DFT results

Ni<sub>4</sub>CoY (F-43m), double counting: fixed, bands: r2scan, kelvin: 600 | r2SCAN+DMFT at 600 K with a fixed double counting | DMFT magnetic-ion character of the band-edge states (lesser of the two edge values, 0 if there is no gap or a broad band defines it) 0.00 % | mean persistent Co moment (DMFT) 1.70 μB
Al<sub>6</sub>Pd<sub>3</sub>Fe<sub>2</sub>Li (C2/m) | PBEsol+DMFT at 600 K with a fixed double counting | DMFT magnetic-ion character of the band-edge states (lesser of the two edge values, 0 if there is no gap or a broad band defines it) 0.00 %